First-principles data

Crystal	Symmetry	Case	Method	Result
ScCr2Al4	I4/mmm	no spin	DFT-r2SCAN	mass density 4.09 g/cm3; cohesive energy (E$_{coh}$) 3.83 eV per atom; electronic DOS g(E$_F$) 0.60 per eV per atom
VCoP	Pnma, No. 62	-	DFT-PBE	shear modulus of elasticity 122 GPa; Young's modulus (Y) 311 GPa
Rb$_2$ReI$_6$	I4/m, No. 87	-	r²SCAN+rVV10	volume per atom 39.6 Å³/atom
Cu$_3$PdNbS$_4$	P-42m, No. 111	-	DFT-PBE	volume per atom 18.6 Å³/atom
Mn2PdAs	P21/m	-	DFT-r2SCAN	net magnetic moment μ 0.00 μ_B/atom
KB$_2$PO$_6$	P2$_1$, No. 4	-	DFT-HSE06	calculated min. direct gap 7.82 eV
MnPtZn	Pnma, No. 62	-	DFT-r2SCAN	net magnetic moment μ 0.00 μ_B/atom
HfW2O8	C2/c	-	r²SCANh	calculated VBM–CBM gap 4.51 eV